According to LDA, CrRh3 (space group Pm-3m) has a net spin moment of 0.28 μ_B/atom.

At the PBEsol level, SnVGe2 (space group P-4m2) (on the lattice of SnSiGe2) shows a mean nearest-neighbour distance of 2.465 Å and a V-site bond length averaged over the 4 nearest neighbours of 2.404 Å.